{"compound": "CdSn2Zn3O6", "space_group": "Pmm2", "method": "PBE+D3(BJ)", "directionally averaged hole effective mass (harmonic mean) [m_e]": 0.621}
{"compound": "austenitic Ni2MnGa", "method": "GGA-PBEsol", "cell volume per atom [Å³/atom]": 12}
{"compound": "CdSn5O6", "space_group": "Cm", "system": "at 10 GPa", "method": "LDA", "cell volume per atom [Å³/atom]": 14}
{"compound": "Ti2Pt2SiGe", "space_group": "P-4m2", "system": "-1.2% uniaxial strain along [100]", "method": "GGA-PBEsol", "c lattice constant [Å]": 5.926, "theoretical density [g/cm³]": 9.625, "⟨d_NN⟩ [Å]": 2.529, "shortest Pt–neighbor distance in the first coordination shell [Å]": 2.512, "maximum distance from Pt to its first-shell neighbors [Å]": 2.572, "mean transverse normal strain [%]": 0.391}
{"compound": "Ca6As2Cl3Br3", "space_group": "P4mm", "method": "PET-OMAD-S (machine-learned potential)", "lowest zone-center optical phonon frequency (negative if imaginary) [cm-1]": 34.29}
{"compound": "FeCo2Ni", "space_group": "C2/m", "method": "MACE-MPA-0 (machine-learned potential)", "cell volume per atom [Å³/atom]": 11}
{"compound": "LaTa3O9", "space_group": "C2/m", "method": "GGA-PBEsol", "remark": "doubtful", "m_e* [m_e]": 0.46}
{"compound": "CuPt-type PtAg", "method": "GGA-PBE", "cell volume per atom [Å³/atom]": 16}
{"compound": "ZnCdSeTe", "space_group": "P3m1", "system": "+2% biaxial strain in the (11-20) plane", "method": "PET-OMAD-S (machine-learned potential)", "strain energy E_s [meV per atom]": 5.649, "mean in-plane normal stress in the tension-positive convention [GPa]": 1.609}
{"compound": "K6MgTe4", "space_group": "P6_3mc", "method": "HSE06@PBE", "calculated min. direct gap [eV]": 2.648}
{"compound": "LaBi2", "space_group": "Cmce", "system": "on the lattice of YBi2", "method": "LAK", "calculated band gap E_g [eV]": 0.0}
{"compound": "WCrO6", "space_group": "P4cc", "system": "at 2.5 GPa", "method": "GGA-PBE", "cell volume per atom [Å³/atom]": 13}
{"compound": "monoclinic InSe", "space_group": "C2/m", "method": "LDA", "cell volume per atom [Å³/atom]": 25}
{"compound": "ZrTiWSi6", "space_group": "P2", "system": "+0.75% biaxial strain in the (001) plane", "method": "GGA-PBEsol", "cell volume per atom [Å³/atom]": 15}
{"compound": "BaSrPdO3", "space_group": "Imm2", "system": "on the lattice of BaSrCuO3", "method": "GGA-PBE", "calculated band gap E_g [eV]": 0.3}
{"compound": "Ti6GaPb", "space_group": "P-6m2", "system": "at 4 GPa", "method": "PET-MAD-S 1.6 (machine-learned potential)", "cell volume per atom [Å³/atom]": 17}